Simulation summary

Task: estimate the HSE06 on r2SCAN geometries result for an O atom (bonded to 1 In and 2 Ga at 1.82 to 2.09 Å) in InGaZnO4 (amorphous, quench rate = 270 K/ps) (quenched sample no. 1, free of defects) (remark: such values missed their lab check; a learned potential made the glass).
Answer: quadrupole coupling C_Q of ¹⁷O 4.96 MHz

Task: estimate the LAK on r2SCAN geometries result for an O atom (bonded to 3 Ga; 2.31 Å from the defect) at interstitial H (charge -1; as H on metal; nearest metals Ga at 1.6 Å, Ga at 1.9 Å, Ga at 2.8 Å, Ga at 2.9 Å and Ga at 2.9 Å) in Ga2O3 with an amorphous structure (remark: such values missed their lab check; a learned potential made the glass; usually not the lowest form at this charge).
Answer: quadrupole coupling C_Q of ¹⁷O 4.36 MHz

Q: What does HSE06 on r2SCAN geometries give for an O atom (bonded to 2 In and 2 Zn; 2.75 Å from the defect) at an O vacancy holding one H (charge -1; as H on metal; the missing O was bonded to 4 Zn; nearest metals Zn at 1.3 Å, Zn at 1.7 Å, Zn at 1.7 Å, Zn at 2.8 Å and In at 3.3 Å) in amorphous indium-zinc oxide (1:3 In:Zn) (remark: such values missed their lab check; a learned potential made the glass; it may ionize in a larger cell; metals trap two of the electrons, and in HSE06 such forms are almost never as stable as charge +1; includes a lasting rearrangement of the glass)?
A: The quadrupole coupling C_Q of ¹⁷O is -1.95 MHz.

Task: estimate the HSE06 on r2SCAN geometries result for an O atom (bonded to 4 In; 3.38 Å from the defect) at an O vacancy holding one H (charge +1; as H on metal; the missing O was bonded to 4 In; nearest metals In at 2.0 Å, In at 2.3 Å, In at 2.6 Å, In at 2.7 Å and Ga at 3.4 Å) in amorphous InGaZnO_x (In/Ga/Zn molar ratio 10/1/1) (remark: such values missed their lab check; a learned potential made the glass).
Answer: quadrupole coupling C_Q of ¹⁷O 3.38 MHz

Task: estimate the r²SCAN result for an O atom (bonded to 3 In; 3.43 Å from the defect) at interstitial H (charge -1; as a hydroxyl; nearest metals In at 2.5 Å, In at 2.6 Å, In at 2.7 Å, Zn at 2.8 Å and In at 2.8 Å) in amorphous InGaZnO_x (In/Ga/Zn molar ratio 3/1/1) (remark: such values missed their lab check; a learned potential made the glass; metals trap two of the electrons, and in HSE06 such forms are almost never as stable as charge +1; includes a lasting rearrangement of the glass).
Answer: quadrupole coupling C_Q of ¹⁷O 5.02 MHz and field-gradient asymmetry η 0.30

Q: What does r2SCAN with semicore states give for an O atom (bonded to 1 In, 1 Ga and 1 Zn at 1.96 to 2.04 Å) in amorphous InGaZnO_x (In/Ga/Zn molar ratio 5/1/3) (quenched sample no. 3, free of defects) (remark: such values missed their lab check; a learned potential made the glass)?
A: The quadrupole coupling C_Q of ¹⁷O is 4.84 MHz.